When the Ti-Al compound TiAl3 in #12 is calculated with PBEsol, the N(E) within ~0.4 eV of EF is 0.588 states/eV per atom. We ran LDA on C15 Au2Na and found that its N(E) within ~0.4 eV of EF is 0.256 states/eV per atom. We ran PBEsol on LiGe in I41/amd and found that its N(E) within ~0.4 eV of EF is 0.222 states/eV per atom. We ran rev-vdW-DF2 on a neutral S(W) center in WNbS3Se in #156 (24-atom supercell) and found that its N(E) within ~0.4 eV of EF is 0.498 states/eV per atom. When the Ti-Co-Al compound Ti2CoAl3 in #99 is calculated with r²SCAN, the N(E) within ~0.4 eV of EF is 0.771 states/eV per atom. When I substituting for S (site 4 of 5) in TaSn2S5Se in P3m1 (1 in 20) is calculated with PBE, the N(E) within ~0.4 eV of EF is 0.214 states/eV per atom. We ran r²SCAN on a Mn(Ni) center in Ni (12.5% Mn substitution) and found that its N(E) within ~0.4 eV of EF is 0.912 states/eV per atom, its spin polarisation of the electronic states near the Fermi level is -65.31 %, its net magnetic moment of the simulation cell (spin only) is 8.168 μ_B and its largest local magnetic moment (spin contribution) is 3.544 μ_B. When a C(N) center (next to 3 Ta and 3 Ti) in TiTaNb2N4 (titanium tantalum niobium nitride) in #156 (biaxial ε∥ = +1.5% on (0001), 25% C) is calculated with r²SCAN, the N(E) within ~0.4 eV of EF is 0.307 states/eV per atom. When omega-WB2 is calculated with PBE (remark: doubtful: the average over energy may be far from the value at the Fermi level itself, and can even change the other way), the N(E) within ~0.4 eV of EF is 0.281 states/eV per atom. When 211 MAX phase AlNb2C is calculated with r²SCAN+SOC, the N(E) within ~0.4 eV of EF is 0.339 states/eV per atom. When the Na-Ag-In compound Na3AgIn2 in #227 is calculated with optB88-vdW, the N(E) within ~0.4 eV of EF is 0.337 states/eV per atom. When a Zr(Hf) center in ordered Hf0.25Ti0.75N in #166 (on 1 of 4 sublattice sites) is calculated with r²SCAN, the N(E) within ~0.4 eV of EF is 0.373 states/eV per atom. When SbAs4P3 in #160 is calculated with PBE, the N(E) within ~0.4 eV of EF is 0.184 states/eV per atom. We ran PBE on a Sb(Sn) center in ordered Si0.5Ge0.25Sn0.25 in #160 (on 1 of 7 sublattice sites) (remark: doubtful) and found that its N(E) within ~0.4 eV of EF is 0.175 states/eV per atom. We ran SCAN on HgPb3S4 (mercury lead sulfide) in #221 and found that its N(E) within ~0.4 eV of EF is 0.160 states/eV per atom. We ran LDA on MoTiS2Se2 in #156 and found that its N(E) within ~0.4 eV of EF is 0.306 states/eV per atom. We ran PBE+D3(BJ) on a neutral S vacancy (site 2 of 3) in WNbS3Te in P3m1 (24-atom cell) (remark: doubtful) and found that its N(E) within ~0.4 eV of EF is 0.590 states/eV per atom. When a neutral Vac(Cu) center in Pt-Cu-Al compound PtCuAl4 in #97 (24-atom supercell) is calculated with BLYP, the N(E) within ~0.4 eV of EF is 0.403 states/eV per atom. We ran r²SCAN on Bi substituting for Ge in PtPdGeSi in P21/m (1 in 8) and found that its N(E) within ~0.4 eV of EF is 0.292 states/eV per atom. When a neutral O(i) center in HfWC (hafnium tungsten carbide) in #156 (27-atom supercell) is calculated with LAK, the N(E) within ~0.4 eV of EF is 0.349 states/eV per atom. When ordered VTa0.5Nb0.5O4 in #21 is calculated with AM05 (remark: doubtful), the N(E) within ~0.4 eV of EF is 0.520 states/eV per atom and the spin polarisation of the electronic states near the Fermi level is 87.94 %. We ran optB88-vdW on a neutral Vac(Zr) center in ordered Hf0.5Zr0.5 in #187 (36-atom supercell) and found that its N(E) within ~0.4 eV of EF is 1.006 states/eV per atom. When a neutral H interstitial in GeSi2C2Sn in P3m1 (24-atom cell) is calculated with LAK, the N(E) within ~0.4 eV of EF is 0.066 states/eV per atom. When Si2GeC in #115 is calculated with PW91, the N(E) within ~0.4 eV of EF is 0.173 states/eV per atom.